[DFT-r2SCAN] Na2CaLaF8 (space group Pmmm, orthorhombic): mean Bader effective charge QB of Na = 0.91 e, mean Bader effective charge QB of Ca = 1.70 e, mean Bader effective charge QB of La = 2.36 e, mean Bader effective charge QB of F = -0.74 e
[DFT-r2SCAN] Ca3MgAu4 (space group P4/mmm, tetragonal): mean Bader effective charge QB of Ca = 1.39 e, mean Bader effective charge QB of Mg = 1.58 e, mean Bader effective charge QB of Au = -1.44 e
[r2SCAN+rVV10] Y4Te2SeS4 (space group C2/m): mean Bader effective charge QB of Y = 1.99 e, mean Bader effective charge QB of Te = -0.63 e, mean Bader effective charge QB of Se = -1.34 e, mean Bader effective charge QB of S = -1.34 e
[r2SCAN+U] Ni2PdF6 (space group P4_2/mnm, tetragonal): mean Bader effective charge QB of Ni = 1.51 e, mean Bader effective charge QB of Pd = 1.34 e, mean Bader effective charge QB of F = -0.73 e
[r2SCAN+U] MgV2O2(BO3) (space group Pbam, orthorhombic): mean Bader effective charge QB of Mg = 1.76 e, mean Bader effective charge QB of V = 1.73 e, mean Bader effective charge QB of B = 2.41 e, mean Bader effective charge QB of O = -1.53 e
[r2SCAN+U+rVV10] C8H18Cl3FeN2O6 (space group C2): mean Bader effective charge QB of N = -1.09 e, mean Bader effective charge QB of H = 0.27 e, mean Bader effective charge QB of Fe = 1.90 e, mean Bader effective charge QB of C = 0.63 e, mean Bader effective charge QB of O = -1.26 e, mean Bader effective charge QB of Cl = -0.70 e
[DFT-r2SCAN] HfAu2Zn8 (space group Immm): mean Bader effective charge QB of Hf = 1.45 e, mean Bader effective charge QB of Au = -0.96 e, mean Bader effective charge QB of Zn = 0.06 e
[r2SCAN+rVV10] K6Na3AlSb4 (space group P63/mmc): mean Bader effective charge QB of K = 0.73 e, mean Bader effective charge QB of Na = 0.78 e, mean Bader effective charge QB of Al = 1.46 e, mean Bader effective charge QB of Sb = -2.04 e
[DFT-r2SCAN] ordered Hf0.5Ti0.5CoSb (space group Pm, monoclinic): mean Bader effective charge QB of Hf = 1.56 e, mean Bader effective charge QB of Ti = 1.38 e, mean Bader effective charge QB of Co = -0.96 e, mean Bader effective charge QB of Sb = -0.51 e
[DFT-r2SCAN] CrCuAu6 (space group P4/mmm, tetragonal): mean Bader effective charge QB of Cr = 1.01 e, mean Bader effective charge QB of Cu = 0.41 e, mean Bader effective charge QB of Au = -0.24 e
[DFT-r2SCAN] Mg2Pt4In3 (space group Cmce): mean Bader effective charge QB of Mg = 1.60 e, mean Bader effective charge QB of Pt = -1.29 e, mean Bader effective charge QB of In = 0.65 e
[r2SCAN+U] SrV(BO3)2 (space group P-1, triclinic): mean Bader effective charge QB of Sr = 1.70 e, mean Bader effective charge QB of V = 2.31 e, mean Bader effective charge QB of B = 2.42 e, mean Bader effective charge QB of O = -1.47 e
[r2SCAN+U] K2LiPuCl6 (space group P2_1/c, monoclinic): mean Bader effective charge QB of K = 0.88 e, mean Bader effective charge QB of Li = 0.92 e, mean Bader effective charge QB of Pu = 2.05 e, mean Bader effective charge QB of Cl = -0.79 e
[r2SCAN+rVV10] Cs4VS4 (space group P4_2/nmc, tetragonal): mean Bader effective charge QB of Cs = 0.79 e, mean Bader effective charge QB of V = 1.56 e, mean Bader effective charge QB of S = -1.18 e
[DFT-r2SCAN] Ag2Cl2F (space group Cc, monoclinic): mean Bader effective charge QB of Ag = 0.84 e, mean Bader effective charge QB of Cl = -0.47 e, mean Bader effective charge QB of F = -0.73 e
[DFT-r2SCAN] BaHAsO4·H2O (space group Pbca, orthorhombic): mean Bader effective charge QB of Ba = 1.70 e, mean Bader effective charge QB of H = 0.63 e, mean Bader effective charge QB of As = 2.80 e, mean Bader effective charge QB of O = -1.28 e
[DFT-r2SCAN] Nb11Co4Ir9 (space group Cmmm, orthorhombic): mean Bader effective charge QB of Nb = 1.30 e, mean Bader effective charge QB of Co = -0.67 e, mean Bader effective charge QB of Ir = -1.29 e
[r2SCAN+rVV10] MgSbSe2Br (space group C2/m, monoclinic): mean Bader effective charge QB of Mg = 1.69 e, mean Bader effective charge QB of Sb = 1.08 e, mean Bader effective charge QB of Se = -0.97 e, mean Bader effective charge QB of Br = -0.82 e
[DFT-r2SCAN] CaMg4Au2 (space group P4_2/mnm, tetragonal): mean Bader effective charge QB of Ca = 1.44 e, mean Bader effective charge QB of Mg = 1.30 e, mean Bader effective charge QB of Au = -3.33 e
[DFT-r2SCAN] Y2CSb (space group R-3m, rhombohedral): mean Bader effective charge QB of Y = 1.75 e, mean Bader effective charge QB of C = -2.31 e, mean Bader effective charge QB of Sb = -1.19 e
[DFT-r2SCAN] AcMg2VN4 (space group Pmn21): mean Bader effective charge QB of Mg = 1.69 e, mean Bader effective charge QB of Ac = 2.03 e, mean Bader effective charge QB of V = 1.95 e, mean Bader effective charge QB of N = -1.84 e
[DFT-r2SCAN] Rb2BiNpO6 (space group Fm-3m, cubic): mean Bader effective charge QB of Rb = 0.86 e, mean Bader effective charge QB of Bi = 2.04 e, mean Bader effective charge QB of Np = 2.90 e, mean Bader effective charge QB of O = -1.11 e
[DFT-r2SCAN] h-ZrRuP (space group P-62m, hexagonal): mean Bader effective charge QB of Zr = 1.66 e, mean Bader effective charge QB of Ru = -0.49 e, mean Bader effective charge QB of P = -1.17 e
[DFT-r2SCAN] Li2VPN4 (space group I-4, tetragonal): mean Bader effective charge QB of Li = 0.89 e, mean Bader effective charge QB of V = 2.03 e, mean Bader effective charge QB of P = 3.55 e, mean Bader effective charge QB of N = -1.84 e
[DFT-r2SCAN] LiLaSn2 (space group Cmcm, orthorhombic): mean Bader effective charge QB of Li = 0.83 e, mean Bader effective charge QB of La = 1.43 e, mean Bader effective charge QB of Sn = -1.13 e
[DFT-r2SCAN] HoCo12B6 (space group R-3m): mean Bader effective charge QB of Ho = 1.78 e, mean Bader effective charge QB of Co = 0.04 e, mean Bader effective charge QB of B = -0.37 e
[DFT-r2SCAN] Zr13S24 (space group P-1): mean Bader effective charge QB of Zr = 2.11 e, mean Bader effective charge QB of S = -1.14 e
[r2SCAN+rVV10] LiAg2Bi3Se6 (space group C2/m, monoclinic): mean Bader effective charge QB of Li = 0.90 e, mean Bader effective charge QB of Ag = 0.40 e, mean Bader effective charge QB of Bi = 1.13 e, mean Bader effective charge QB of Se = -0.85 e
[DFT-r2SCAN] Sr6ScRu2O12 (space group C2/m, monoclinic): mean Bader effective charge QB of Sr = 1.60 e, mean Bader effective charge QB of Sc = 2.04 e, mean Bader effective charge QB of Ru = 1.97 e, mean Bader effective charge QB of O = -1.30 e
[DFT-r2SCAN] U2Fe3Si5 (space group Ibam, orthorhombic): mean Bader effective charge QB of U = 1.44 e, mean Bader effective charge QB of Fe = -0.35 e, mean Bader effective charge QB of Si = -0.36 e
[DFT-r2SCAN] Ta3W2Cr (space group Cmmm): mean Bader effective charge QB of Ta = 0.59 e, mean Bader effective charge QB of W = -0.84 e, mean Bader effective charge QB of Cr = -0.10 e
[DFT-r2SCAN] Cs3AmF8 (space group I4/mmm, tetragonal): mean Bader effective charge QB of Cs = 0.94 e, mean Bader effective charge QB of Am = 2.86 e, mean Bader effective charge QB of F = -0.71 e